Computed values

We ran PET-OMat-S (machine-learned potential) on cubic AuMgSnY (F-43m, #216) and found that its bulk modulus is 66 GPa.
We ran PBE on NTi (+2% uniaxial strain along [001]) and found that its density of states within about 0.2 eV of the Fermi level is 0.432 states/eV per atom, its mean Fermi velocity is 6.905 10⁵ m/s, its energy relative to the unstrained cell is 5.810 meV/atom and its uniaxial stress, positive in tension is 9.491 GPa.
We ran CHGNet 0.3.0 (machine-learned potential) on orthorhombic As$_2$NiV (Pmn2$_1$, #31) (+1.6% uniaxial strain along [100], other dimensions held) (remark: doubtful: it relaxed to a cell whose proportions differ from the given one's by over 8%) and found that its energy relative to the unstrained cell is 0.619 meV/atom and its uniaxial stress, positive in tension is 0.941 GPa.
When hexagonal AlCTiW (P6$_3$mc, #186) is calculated with LDA, the volume is 12.9 Å³/atom.
When Cr3Si-type Mo$_3$Si (-3% biaxial strain in the (110) plane, other dimensions held) is calculated with SCAN (remark: doubtful), the density of states within about 0.2 eV of the Fermi level is 0.371 states/eV per atom.
When ZrGeSiO6 (P2) is calculated with r2SCAN, the density is 2.919 g/cm³, the mean distance to the nearest neighbour is 1.693 Å, the lattice constant a is 5.311 Å, the lattice constant b is 6.125 Å, the lattice constant c is 5.652 Å and the β of the conventional cell is 117.0 °.
We ran PBEsol on cubic HfIn$_3$N$_4$ (Pm-3m, #221) (remark: doubtful) and found that its energy of formation is -0.19 eV/atom.
When monoclinic AlAsGaN (Pc, #7) is calculated with PET-MAD-S 1.6 (machine-learned potential), the bulk modulus is 87 GPa.
We ran r2SCAN+D3(BJ) on trigonal ordered Hg$_{0.5}$Zn$_{0.5}$Se (P3m1, #156) and found that its mean electron mass is 0.05 m_e.
We ran GFN1-xTB (tight binding) on a sheet of WSSe (-1.5% biaxial strain in its plane) and found that its calculated smallest direct gap is 2.367 eV.
When orthorhombic ordered PbS$_{0.25}$Se$_{0.25}$Te$_{0.5}$ (Pmm2, #25) is calculated with GFN1-xTB (tight binding), the volume is 27.3 Å³/atom.
When rutile-type O$_2$Zr (+2.4% biaxial strain in the (100) plane) is calculated with r2SCAN, the energy relative to the unstrained cell is 13.22 meV/atom and the mean in-plane stress, positive in tension is 6.920 GPa.